Ga3AlN4 (space group Cm), neutral vacant Ga site (Vac(Ga)) (site 2 of 3), 32-atom cell
functional: r2SCAN+D3(BJ)
total magnetic moment per cell: 3 μB
maximum spin magnetic moment on a single atom: 0.559 μB

B6As (space group R-3m), Te substituting for As, 1 in 4
functional: LDA
remark: doubtful
total magnetic moment per cell: 0.200 μB
maximum spin magnetic moment on a single atom: 0.064 μB

Mg2Zn5O7 (space group R3m), Ag substitutional on Mg (Ag(Mg)) (site 2 of 2), 1 in 6
functional: PBEsol
total magnetic moment per cell: 1 μB
maximum spin magnetic moment on a single atom: 0.269 μB

YAuO2 (space group P63/mmc), N substituting for O, under -1.5% of biaxial strain in the (0001) plane, 1 in 16
functional: PBE
total magnetic moment per cell: 1.001 μB
maximum spin magnetic moment on a single atom: 0.342 μB

AlGa2N3 (space group Imm2), neutral Ga vacancy, 30-atom cell
functional: PBEsol+D3
total magnetic moment per cell: 3 μB
maximum spin magnetic moment on a single atom: 0.639 μB

BaSrF4 (space group Pmn21), neutral vacant F site (Vac(F)) (next to 1 Ba and 2 Sr), 24-atom cell
functional: PBE+D3(BJ)
remark: doubtful
total magnetic moment per cell: 0.000 μB
maximum spin magnetic moment on a single atom: 0.000 μB

GeAsSe, Al substitutional on Ge (Al(Ge)) (site 2 of 2) in a sheet, 1 in 8
functional: PBEsol
remark: doubtful: the moment doesn't fit the electron count, so bands are partly filled on this k-mesh
total magnetic moment per cell: 0.546 μB
maximum spin magnetic moment on a single atom: 0.033 μB

SnSi3 (space group P3m1), Sb substitutional on Sn (Sb(Sn)), 1 in 9
functional: LDA
remark: doubtful
total magnetic moment per cell: 0.000 μB
maximum spin magnetic moment on a single atom: 0.000 μB

In4P3As (space group I-42m), Ge substitutional on P (Ge(P)) (site 1 of 2), 1 in 12
functional: r²SCAN
remark: doubtful
total magnetic moment per cell: 0.339 μB
maximum spin magnetic moment on a single atom: 0.078 μB

CdFe2O4 (space group I41/amd), Pt substitutional on Fe (Pt(Fe)), 1 in 8
functional: PBEsol
remark: doubtful: the moment doesn't fit the electron count, so bands are partly filled on this k-mesh
total magnetic moment per cell: 4.939 μB
maximum spin magnetic moment on a single atom: 3.756 μB

Al2NP (space group P3m1), Si substituting for P, 1 in 9
functional: SCAN
remark: doubtful: the moment doesn't fit the electron count, so bands are partly filled on this k-mesh
total magnetic moment per cell: 0.656 μB
maximum spin magnetic moment on a single atom: 0.104 μB

InGaAsSb (space group P3m1), Sn substitutional on Sb (Sn(Sb)), 1 in 9
functional: PBE
remark: doubtful: the moment doesn't fit the electron count, so bands are partly filled on this k-mesh
total magnetic moment per cell: 0.604 μB
maximum spin magnetic moment on a single atom: 0.044 μB